Simulation summary

| formula | space group | method | result |
|---|---|---|---|
| NaLi3Zr2S6 | C2/m | r2SCAN | shortest Zr–S distance 2.39 Å; shortest Li–S distance 2.58 Å; shortest Na–S distance 2.76 Å |
| Zn₇Ni₅La | Imm2 | r2SCAN | shortest Ni–Zn distance 2.45 Å; Ni–Ni nearest-neighbor distance 2.47 Å; Zn–Zn nearest-neighbor distance 2.55 Å; shortest La–Zn distance 2.89 Å |
| CsCrUS4 | P-1 | r2SCAN+rVV10 | shortest Cr–S distance 2.25 Å; shortest U–S distance 2.67 Å; shortest Cs–S distance 3.37 Å |
| Al₇Zn₂Mo₂ | C2/m | r2SCAN | shortest Zn–Al distance 2.53 Å; shortest Mo–Al distance 2.54 Å |
| TaZrSe₄ | P2/m | r2SCAN+rVV10 | shortest Ta–Se distance 2.60 Å; shortest Zr–Se distance 2.67 Å |
| BaSrNi2 | Amm2 | r2SCAN | Ni–Ni nearest-neighbor distance 2.29 Å; shortest Sr–Ni distance 2.97 Å; shortest Ba–Ni distance 3.09 Å |
| TaSc₃N₄ | Cmmm | r2SCAN | shortest Ta–N distance 2.17 Å; shortest Sc–N distance 2.22 Å |
| AlPd₄Ni | Cmmm | r2SCAN | shortest Ni–Pd distance 2.57 Å; shortest Pd–Al distance 2.57 Å |
| TiZrBa₂S₆ | R3̄m | r2SCAN | shortest Ti–S distance 2.39 Å; shortest Zr–S distance 2.49 Å; shortest Ba–S distance 3.47 Å |
| Hf₂Nd₂O₅S₂ | I4/mmm | r2SCAN | shortest Hf–O distance 1.94 Å; shortest Nd–O distance 2.56 Å; shortest Nd–S distance 2.94 Å |
| PdBa₂H₄ | Pnma | r2SCAN | shortest Pd–H distance 1.78 Å; shortest Ba–H distance 2.76 Å |
| C24H20BCs | I-42m | r2SCAN+rVV10 | shortest C–H distance 1.08 Å; C–C nearest-neighbor distance 1.39 Å; shortest B–C distance 1.64 Å; shortest Cs–C distance 3.40 Å |
| Ga₂MgBr₈ | C2/m | r2SCAN+rVV10 | shortest Ga–Br distance 2.28 Å; shortest Mg–Br distance 2.66 Å |
| NiKBr₃ | Pnma | r2SCAN+U+rVV10 | shortest Ni–Br distance 2.49 Å; shortest K–Br distance 3.27 Å |
| C16H14N4O3S | P-1 | r2SCAN+rVV10 | shortest H–N distance 1.01 Å; shortest C–H distance 1.08 Å; shortest O–N distance 1.23 Å; shortest C–N distance 1.31 Å; shortest C–O distance 1.35 Å; C–C nearest-neighbor distance 1.38 Å |
| Ni₉Fe₂W | P4/mmm | r2SCAN | shortest Fe–Ni distance 2.46 Å; Ni–Ni nearest-neighbor distance 2.49 Å; shortest W–Ni distance 2.51 Å |